DFT results

Q: What does transition-state theory on rev-vdW-DF2//r2SCAN+rVV10 give for the reaction Si-H* + InMe3 → Si-InMe2* + CH4 (ligand exchange on a hydrogen-ended surface) on Si(111) slab whose topmost Si atoms each carry one H (calculated in a cell of 1.15 square nanometers) (remark: not checked against measurements)?
A: The lg(r/s⁻¹) per vacant site for reaction from the gas phase at 100 °C and 1 Torr is -8.5, the lg(r/s⁻¹) per vacant site for reaction from the gas phase at 200 °C and 1 Torr is -6.6, the lg(r/s⁻¹) per vacant site for reaction from the gas phase at 300 °C and 1 Torr is -5.4, the lg(r/s⁻¹) per vacant site for reaction from the gas phase at 400 °C and 1 Torr is -4.5, the common logarithm of the rate coefficient in s⁻¹ for reaction from the adsorbed state at T = 100 °C is -2.4 and the common logarithm of the rate coefficient in s⁻¹ for reaction from the adsorbed state at T = 200 °C is 0.5.

Task: estimate the transition-state theory on HSE06-D3(BJ)//r2SCAN+rVV10 result for the etch step (*CH2)(*O)2SiF + CH3F(g) → (*O)2SiF2 + *CH2(CH3) (CH3F breaking the Si-C back bond; CH2 in place of one of the site's O neighbours) on SiO2(101) (α-cristobalite) with a surface hydroxyl density of 4.9 nm⁻² in the form of single silanols (simulation cell with a 1.63 nm² cross-section parallel to the surface) (remark: r2SCAN+rVV10 missed its lab check on barriers).
Answer: lg(r/s⁻¹) per free surface site at 25 °C, starting from the gas at a pressure of 1 Torr -51.0, lg(r/s⁻¹) per free surface site at 250 °C, starting from the gas at a pressure of 1 Torr -28.2, lg(r/s⁻¹) per free surface site at 600 °C, starting from the gas at a pressure of 1 Torr -15.8, log10 of the unimolecular rate constant in s⁻¹ at 25 °C, adsorbed state to transition state -46.0, log10 of the unimolecular rate constant in s⁻¹ at 250 °C, adsorbed state to transition state -21.3 and log10 of the unimolecular rate constant in s⁻¹ at 600 °C, adsorbed state to transition state -8.1

Task: estimate the transition-state theory on RPBE//r2SCAN+rVV10 result for the etch step (*Si)2(*SiH)GeF + HF(g) → (*Si)(*SiH)GeF2 + *SiH (HF breaking the Ge-Si back bond) on Si0.5Ge0.5(100)-(2×1), with one H on each dimer atom (at a site where one Ge atom starts bonded to F at 1.76, Si at 2.40, Si at 2.41, Si at 2.45 Å, 1.22 nm² cell) (remark: r2SCAN+rVV10 missed its lab check on barriers; one random arrangement of the alloy).
Answer: lg(r/s⁻¹) per free surface site at 25 °C, starting from the gas at a pressure of 1 Torr -22.5, lg(r/s⁻¹) per free surface site at 250 °C, starting from the gas at a pressure of 1 Torr -11.5, lg(r/s⁻¹) per free surface site at 600 °C, starting from the gas at a pressure of 1 Torr -5.6 and log10 of the unimolecular rate constant in s⁻¹ at 25 °C, adsorbed state to transition state -15.3